Computed values

Calculations on Rh(Ru) Σ11 (113)/[1-10] symmetric tilt grain boundary, fcc Rh host with Ru at the boundary (solute on the Rh site 2.3 Å away from the interface plane, boundary area of 0.84 nm² per solute atom) with DFT (r2SCAN) (remark: this method missed its lab check) yield an impurity segregation energy with respect to the substitutional position in bulk Rh (negative = attractive) of -0.01 eV.

Calculations on outward diffusion of B at the Ru(0001) surface (1.7 B atoms/nm², from its most stable site up to 2.15 Å deep to that on the surface) with RPBE + harmonic transition-state theory on rescaled rev-vdW-DF2 geometries and vibrations (remark: not checked against measurements) yield a log₁₀ rate constant (s⁻¹) at 200 °C of 1.5, a log₁₀ rate constant (s⁻¹) at 300 °C of 3.5 and a log₁₀ rate constant (s⁻¹) at 400 °C of 4.8.

With DFT-PBEsol, we obtain for Cu in an interstitial position in ordered Hf$_{0.5}$Zr$_{0.5}$O$_{2}$ (Pc) (ordered alloy, lowest-energy configuration along the migration path) (remark: a rival form or path lies close; not checked against measurements) an algebraically smallest eigenvalue of P$_{ij}$, the elastic dipole tensor, in the +1 charge state with E$_{F}$ at the valence-band edge (positive if the crystal expands) of 8.9 eV, a P$_{2}$ (principal elastic dipole components ordered P$_{1}$ ≤ P$_{2}$ ≤ P$_{3}$, positive = expansive), q = +1, E$_{F}$ = E$_{VBM}$ of 9.9 eV and a largest elastic dipole eigenvalue at charge +1, Fermi energy at the valence-band maximum (positive if the lattice expands) of 14.8 eV.

Calculations on CaTiO$_{3}$ crystallized in a perovskite lattice ((001) film clamped to the lattice of SrVO3, space group P21/m, pseudocubic axes a ≤ b, single domain at 0 K and fixed strain) with DFT (LDA) (remark: the same calculation in r2SCAN+rVV10 missed its lab check; r2SCAN+rVV10 overestimates undoped CaTiO3's permittivity) yield a large-signal ε$_{r}$ (E ⊥ film plane, ±1 MV/cm) of 135, an out-of-plane ΔP at 1 MV/cm of 11.87 μC cm⁻² and an ESD (1 MV/cm, field normal to film) of 5.23 J/cm³.

Calculations on a Zn atom (neighbours O at 1.82, 1.88 and 1.91 Å; nearest metal Zn at 3.08 Å; 2.15 Å from the defect) at an O vacancy (charge +1; the missing O was bonded to 1 In and 3 Zn; nearest metals In at 2.1 Å, Zn at 2.1 Å, Zn at 2.4 Å, Zn at 3.0 Å and Zn at 3.1 Å) in amorphous InGaZnO4 of low density (4.75 g/cm³) with LAK on r2SCAN geometries (remark: a learned potential made the glass; it may ionize in a larger cell; this form is never the stable one in HSE06) yield a N$_{s}$↑ − N$_{s}$↓ in the atom's PAW sphere of 0.000 electrons, a p contribution to the atom's net spin in its projector augmented-wave (PAW) sphere of 0.003 electrons and a d-orbital spin population in the atom's PAW sphere of 0.010 electrons.

With optB88-vdW//rev-vdW-DF2, we obtain for the reaction ZrI4* + H* → ZrI3* + HI* on Si-terminated ZrSi2(021) (axes c < a < b) (remark: the same calculation in rev-vdW-DF2 missed its lab check; the saddle is mainly another motion than the bond's breaking) an activation energy relative to the separately adsorbed reactants of 1.88 eV.

With rev-vdW-DF2, we obtain for the reaction Co(acac)3* → Co(acac)2* + acac* on Al/Co-terminated CoAl(110) (acac: acetylacetonate) (remark: this method missed its lab check; DFT didn't follow the whole path) a transition-state energy relative to the adsorbed reactant of 0.36 eV and a saddle-point energy with respect to the gaseous reactant of -1.89 eV.

Calculations on a vacancy of O in HfSiO4 (I41/amd) (charge +2, atom: Si with 4 O at 1.60 to 1.76 Å, 2.5 Å from the defect) with HSE06 ΔSCF on r2SCAN geometries (remark: such values missed their lab check; the frozen core may make Si's shifts 10 to 20% too large) yield a ΔBE(Si 2p) vs. defect-free bulk of 1.00 eV.

With ωB97X-D3(BJ), we obtain for gaseous Hacnac⁺ (doublet, cation of: 4-methylamino-3-penten-2-one) a zero-point vibrational energy (ZPVE) of 4.451 eV.

Calculations on a free pair of neutral selenium and krypton atoms (state: lowest found, energy reference: free atoms) with scalar-relativistic PBE0 (remark: not checked against measurements) yield a pair potential V(r) at r = 1.3 Å of 47.40 eV, a pair potential V(r) at r = 1.4 Å of 31.55 eV, a pair potential V(r) at r = 1.5 Å of 20.91 eV, a pair potential V(r) at r = 1.6 Å of 13.81 eV, a pair potential V(r) at r = 1.8 Å of 6.022 eV and a pair potential V(r) at r = 2 Å of 2.736 eV.

With r2SCAN+rVV10, we obtain for chlorine-modified In$_{2}$O$_{3}$(111) (bixbyite, bare starting surface, 1.7 substitutions/nm², each replacing one O with 2 Cl) (1.78 nm² slab cell) a number of back bonds broken in the simulation cell of 0.0.

With ωB97M-V//ωB97X-D3(BJ), we obtain for gaseous SiMe2I (name: iododimethylsilicon) a Si 3p contribution to the orbital from which the electron is removed in vertical ionisation of 52 %, an I 5p contribution to the orbital from which the electron is removed in vertical ionisation of 17 %, a Si 3s contribution to the orbital from which the electron is removed in vertical ionisation of 13 %, a C 2p contribution to the orbital from which the electron is removed in vertical ionisation of 7 %, a H 1s contribution to the orbital from which the electron is removed in vertical ionisation of 6 % and a root-mean-square (RMS) radius of the orbital from which the electron is removed in vertical ionization of 1.9 Å.

With rev-vdW-DF2, we obtain for a CO adsorbate layer on Si-terminated PtSi(011), indexed with b < a < c (slab cell with a surface area of 1.58 nm²) (remark: not checked against measurements) a coverage-averaged adsorption energy at 0.6/nm², per adsorbate, negative when stable of -0.64 eV, a coverage-averaged adsorption energy at 2.5/nm², per adsorbate, negative when stable of -0.65 eV and a coverage-averaged adsorption energy at 5.1/nm², per adsorbate, negative when stable of -0.63 eV.

With r2SCAN+rVV10//rev-vdW-DF2, we obtain for SiCl$_{4}$ on the mixed cobalt/silicon-terminated CoSi$_{2}$ (110) surface (remark: the same calculation in rev-vdW-DF2 missed its lab check) an adsorption energy, with more negative values meaning stronger binding of -0.51 eV and a formation energy referenced to gas-phase HCl, SiH$_{4}$ and H$_{2}$ of -3.83 eV.

With DFT (r2SCAN), we obtain for a metal with a share of the trapped electrons at interstitial H (charge -1; with two electrons trapped on metals) in amorphous In-Ga mixed oxide with a molar In-to-Ga ratio of 3:1 (remark: such values missed their lab check, which had only other elements; a learned potential made the glass; most sites may ionize in a larger cell; some sites aren't minima in HSE06; some sites include a lasting rearrangement of the glass; most sites are probably less stable than at charge +1) a ¹¹⁵In NMR quadrupolar coupling magnitude abs(C_Q), averaged over 25 In sites of 249 MHz, a minimum magnitude of the ¹¹⁵In quadrupolar coupling constant C_Q over 25 In sites of 67 MHz, a ¹¹⁵In quadrupole coupling e²qQ/h (C_Q), largest magnitude among 25 sites occupied by In of 518 MHz, a variability (1 SD) in the magnitude of the ¹¹⁵In QCC (C_Q) across 25 In-occupied sites of 106 MHz, an average magnitude of C_Q = e²qQ/h for ¹¹⁵In over the 5 sites with In–O coordination number 3 of 338 MHz and an average magnitude of C_Q = e²qQ/h for ¹¹⁵In over the 13 sites with In–O coordination number 4 of 246 MHz.

Calculations on B in an interstitial position in polar orthorhombic hafnium(IV) oxide (Pca2$_{1}$) with hybrid DFT (HSE06) (remark: a lower state may be missing; the host's gap may be too narrow; this method missed its lab check) yield an E(3+/1+) - E$_{VBM}$ of 4.22 eV, an E$_{CBM}$ - E(3+/1+) of 1.85 eV, an E(1+/1-) - E$_{VBM}$ of 4.32 eV and an E$_{CBM}$ - E(1+/1-) of 1.75 eV.